First-principles data

Formula & Space group & System & Method & Remark & A$_{iso}$(²⁹Si) [MHz] & b(²⁹Si) (A∥ = a + 2b) [MHz] \\
\hline
diamond cubic Si & Fd-3m & vacancy of Si next to interstitial O, charge -1, spin 1/2, about C2v symmetry, nucleus: Si with 4 Si at 2.36 to 2.37 Å, 3.97 Å from the atom with the most spin, mean of 2 alike & PBEsol on HSE06 geometries & rough, as it's sensitive to the k-mesh; the isotropic part lacks core polarization & -8.06 & -2.39 \\
4H-SiC & - & ($\mathrm{V_{Si}}$ + $\mathrm{Cl_{C}}$) complex, 4H polytype, charge +2, spin 3/2, on the hexagonal site of Si and the quasi-cubic site of C, about Cs symmetry, nucleus: Si with 4 C at 1.84 to 1.89 Å, 1.84 Å from the atom with the most spin, mean of 4 alike & DD-PBE0 on HSE06 geometries & a state with opposed spins is lower; the ground state is unsure; the isotropic part lacks core polarization & 10.0 & 0.20 \\
beta-Si$_3$N$_4$ & - & point defect $\mathrm{Ti_{i}}$, charge 0, spin 1, about Ci symmetry, nucleus: Si with 4 N at 1.73 to 1.74 Å, 3.47 Å from the atom with the most spin, mean of 2 alike, the higher in isotropic coupling's size of 2 such & DD-PBE0 on HSE06 geometries & this charge is never the stable one; the isotropic part lacks core polarization & -12.3 & -0.45 \\